Calculations on sodium ruthenium tungsten oxide (NaRuWO6) (R3) with r2SCAN+rVV10 yield a maximum on-site magnetic moment of 1.24 μB, a net magnetization of 0.00 T, a magnitude of the spin polarisation P at the Fermi energy of 0.0 % and a FM stabilisation energy against the most favourable competing order of -167 meV per magnetic atom.